AlB2-type MoB2, (11-20) surface, slab thickness = 13.6 Å
functional: rev-vdW-DF2
density of states within about 0.2 eV of the Fermi energy: 0.533 states/eV per atom

PtNiSi2 (Pm, #6), neutral Pt vacancy defect (VPt) (site 3 of 3), cell size N_atoms = 24
functional: DFT (r2SCAN)
density of states within about 0.4 eV of the Fermi energy: 0.292 states/eV per atom

MgS (P63mc, #186), neutral Mg vacancy defect (VMg) (site 1 of 2), S-rich case, periodic cell with 32 atoms
functional: DFT (PBEsol)
energy of formation: 3.16 eV

SnSiO4 (Pmn21)
functional: MACE-MPA-0 (machine-learned potential)
cell volume per atom: 10.2 Å^3/atom

Ga2NP (P3m1, #156), (11-20) surface, slab thickness = 3.5 Å
functional: DFT (PBE)
electron affinity χ: 3.14 eV

3C-SiC (F-43m, #216), neutral Si vacancy defect (VSi), Si-rich case, periodic cell with 32 atoms
functional: DFT (PBE)
remark: doubtful: it includes the strain energy of another functional's geometry
energy of formation: 7.69 eV

Si2CGe (P-4m2), neutral C-on-Ge antisite, 32-atom cell, from the pure elements
functional: DFT (PBEsol)
energy of formation: -0.69 eV

Zn4SO3 (P-43m, #215)
functional: DFT (PBE)
density: 5.037 g cm⁻³
average nearest-neighbor distance: 2.068 angstrom
a-axis lattice constant: 4.829 angstrom
mean O–neighbor distance (4 nearest neighbors): 2.041 angstrom
mean S–neighbor distance (4 nearest neighbors): 2.261 angstrom